{"compound": "W(110) slab with a p(2×1) array of O adatoms in threefold-coordinated hollows (½ monolayer)", "system": "surface W atom (bonded to H, O and 10 W; 1.2 Å below the adsorbate-free surface's top heavy atom) beside reacted EtSH (split into C2H5S (on W) and H (on W)), coverage 0.88 × 10¹⁴ cm⁻²", "method": "r2SCAN+rVV10", "remark": "other products may be lower", "bond length W-H [Å]": 1.95, "bond length W-O [Å]": 2.07, "shortest bond length W-W [Å]": 2.63, "longest bond length W-W [Å]": 3.22}
{"compound": "beta-gallium oxide", "space_group": "C2/m, No. 12", "system": "O_i–H_i, total spin moment of 1 μB in the 0 charge state and 0 μB in the -1 charge state, with a metastable structure in the -1 charge state", "method": "DD-r2SCAN", "remark": "one charge is never the lowest (negative U)", "mass-weighted displacement ΔQ between the charge states (0/-1) [amu^½ Å]": 4.03, "largest displacement of an atom between the charge states (0/-1) [Å]": 0.36}
{"compound": "amorphous Ga-Zn oxide (Ga:Zn = 1:1)", "system": "Ga atom (bonded to 4 O at 1.83 to 1.89 Å) (the 2nd highest in coupling of 3 such), defect-free, quenched sample 7", "method": "r2SCAN with semicore states", "remark": "such values missed their lab check; a learned potential made the glass", "quadrupole coupling C_Q of ⁷¹Ga [MHz]": 16.6}
{"compound": "Al-As bond breaking by OH⁻(aq) in AlAs modeled as an AlCl2(H2O)-AsH2 cluster", "system": "microsolvated with 3 more H2O, 1 mol/L etchant, alternative to the lowest pathway located, hydrolysis", "method": "LC-ωPBE-D3(BJ)/SMD//B3LYP-D4", "remark": "this method missed its lab check; the metal has fewer neighbors than in many solids, so may react far more easily than its film; the metal may hold too few waters; ωB97M-V's barriers on metals are below measured ones", "Gibbs energy barrier at 25 °C (largest rise from the reactants or any minimum reached first) [kJ/mol]": 56.2}
{"compound": "interstitial O near the interface of amorphous HfO2 on amorphous InGaZnO4", "system": "0.8 Å into the amorphous InGaZnO4 from interface 2, bonded to 1 Hf + 1 In + 1 O at charge +1, bonded to 1 Ga + 2 Hf at charge -2", "method": "TASK", "remark": "one site in one model; a metastable level in HSE06; includes a wider rearrangement of the stack; the defect moves or rebonds away from this site; not converged with the cell's size; its depth differs with its charge; the same calculation in HSE06 missed its lab check", "transition level above valence band of amorphous InGaZnO4 (-1/-2) [eV]": 1.10}
{"compound": "the product complex of the gas-phase protolysis Zr(N(CH3)2)4 + HI → Zr(N(CH3)2)3I + HN(CH3)2", "system": "singlet", "method": "ωB97M-V//ωB97X-D3(BJ)", "remark": "not checked against measurements", "enthalpy at 298 K relative to the separated reactants [kJ/mol]": -179.3}
{"compound": "aqueous cleavage of the Si-Si bond of Si(OH)2-Si on an edge of a ten-atom cage cut from silicon and capped with H, as on a (100) face (a cluster model of silicon) by acid hydrolysis with H3O⁺", "system": "3 additional explicit water molecules, 1 M etchant, direct pathway without adduct formation", "method": "r2SCAN-D4/SMD//B3LYP-D4", "remark": "this method missed its lab check; in ωB97M-V/SMD it lies below a neighboring minimum, so is no barrier from that side; probably too high, as the hydronium must stay beside the bond", "Gibbs energy of the second transition state relative to the separated reactants (2 H transfers, 25 °C) [kJ/mol]": 92.7}
{"compound": "amorphous InZnO_x (In/Zn = 1/5)", "system": "Zn atom (bonded to 4 O; 3.95 Å from the defect) at two interstitial H from a split H2 (charge 0; as one H on metal and a hydroxyl; the metals nearest to either H are Zn at 1.7 Å, Zn at 1.7 Å, Zn at 2.3 Å, Zn at 2.4 Å and Zn at 2.6 Å)", "method": "HSE06 on r2SCAN geometries", "remark": "such values missed their lab check; a learned potential made the glass", "quadrupole coupling C_Q of ⁶⁷Zn [MHz]": -26.6}